First-principles data

r2SCAN run on intermetallic Rh2CuBi6 (Cm) finished: cell volume per atom = 26 Å3/atom